Calculated properties

r2SCAN+rVV10 run on RhZnScO4 (No. 74), neutral Zn monovacancy, 28-site supercell finished: net spin magnetisation per cell = 1.963 Bohr magnetons, largest local magnetic moment (spin contribution) = 0.316 Bohr magnetons
r²SCAN run on ZnRh9Mg2 (No. 123) finished: density of states within about 0.4 eV of the Fermi energy = 1.057 states/eV per atom
Hartree-Fock run on Ag2InGaO4 (P-3m1), P substituting for O (next to 1 Ag and 3 Ga), 1 in 16 finished: net spin magnetisation per cell = 1 Bohr magnetons, largest local magnetic moment (spin contribution) = 0.410 Bohr magnetons
WC run on CrLaAs2(11-20) slab (No. 166), slab thickness = 8.0 Å finished: calculated E_gap = 0.00 eV